formula & system & method & remark & result \\
\hline
amorphous In-Ga-O with In:Ga = 1:2 & In atom (bonded to 5 O; to 6 O without the defect; 3.38 Å from the defect) at interstitial H (charge -1; as a hydroxyl; nearest metals Ga at 2.5 Å, In at 2.7 Å, Ga at 3.1 Å, In at 3.2 Å and Ga at 3.2 Å) & HSE06 on r2SCAN geometries & such values missed their lab check, which had only other elements; a learned potential made the glass; the structure isn't a minimum in HSE06; metals trap two of the electrons, and in HSE06 such forms are almost never as stable as charge +1; includes a lasting rearrangement of the glass & ¹¹⁵In quadrupole coupling C_Q (eQV_zz/h) 393 MHz \\
amorphous indium gallium zinc oxide with an atomic ratio of In:Ga:Zn = 3:2:1 & In atom (bonded to 4 O at 2.04 to 2.13 Å), defect-free, quenched sample 5 & r²SCAN & such values missed their lab check, which had only other elements; a learned potential made the glass & ¹¹⁵In quadrupole coupling C_Q (eQV_zz/h) 262 MHz; asymmetry parameter η of the electric field gradient tensor 0.41 \\
amorphous In-Ga oxide (In:Ga = 2:1) & In atom (bonded to 6 O; 3.84 Å from the defect) at an O vacancy (charge 0; the missing O was bonded to 2 In and 1 Ga; nearest metals Ga at 1.6 Å, In at 1.9 Å, In at 2.6 Å, Ga at 3.1 Å and In at 3.6 Å) & LAK on r2SCAN geometries & such values missed their lab check, which had only other elements; a learned potential made the glass & ¹¹⁵In quadrupole coupling C_Q (eQV_zz/h) -235 MHz \\
amorphous In-Ga oxide (In:Ga = 3:1) & In atom (bonded to 5 O; 3.98 Å from the defect) at interstitial H (charge +1; as a hydroxyl; nearest metals In at 2.5 Å, In at 2.7 Å, In at 2.9 Å, In at 3.0 Å and In at 3.1 Å) & HSE06 on r2SCAN geometries & such values missed their lab check, which had only other elements; a learned potential made the glass; the sign means little, as η is near 1 & ¹¹⁵In quadrupole coupling C_Q (eQV_zz/h) -190 MHz \\
amorphous indium gallium zinc oxide with an atomic ratio of In:Ga:Zn = 4:1:1 & In atom (bonded to 5 O; 3.99 Å from the defect) at an O vacancy (charge 0; the missing O was bonded to 4 In; nearest metals In at 2.0 Å, In at 2.1 Å, In at 2.5 Å, In at 2.7 Å and Ga at 3.4 Å) & HSE06 on r2SCAN geometries & such values missed their lab check, which had only other elements; a learned potential made the glass & ¹¹⁵In quadrupole coupling C_Q (eQV_zz/h) 327 MHz \\
amorphous In-Zn-O with In:Zn = 2:1 & In atom (bonded to 6 O at 2.13 to 2.41 Å), defect-free, quenched sample 7 & HSE06 on r2SCAN geometries & such values missed their lab check, which had only other elements; a learned potential made the glass & ¹¹⁵In quadrupole coupling C_Q (eQV_zz/h) 143 MHz \\
amorphous indium gallium zinc oxide with an atomic ratio of In:Ga:Zn = 3:1:1 & In atom (bonded to 6 O; 3.80 Å from the defect) at interstitial H (charge -1; as a hydroxyl; nearest metals Zn at 2.5 Å, Ga at 2.7 Å, In at 2.7 Å, Zn at 2.7 Å and In at 2.9 Å) & LAK on r2SCAN geometries & such values missed their lab check, which had only other elements; a learned potential made the glass; it may ionize in a larger cell; metals trap two of the electrons, and in HSE06 such forms are almost never as stable as charge +1 & ¹¹⁵In quadrupole coupling C_Q (eQV_zz/h) -296 MHz \\
amorphous In-Zn-O with In:Zn = 5:1 & In atom (bonded to 6 O; 3.78 Å from the defect) at an O vacancy (charge +2; the missing O was bonded to 3 In; nearest metals In at 2.1 Å, In at 2.1 Å, In at 2.7 Å, Zn at 3.0 Å and In at 3.8 Å) & r²SCAN & such values missed their lab check, which had only other elements; a learned potential made the glass & ¹¹⁵In quadrupole coupling C_Q (eQV_zz/h) 148 MHz; asymmetry parameter η of the electric field gradient tensor 0.42 \\